Task: estimate the r²SCAN result for Sr2Mn2OSe2F2 (I4/mmm).
Answer: largest site-resolved magnetic moment 3.94 Bohr magnetons, volume magnetization μ_0M 0.00 T and E(lowest non-FM order) − E(FM) -159 meV per magnetic atom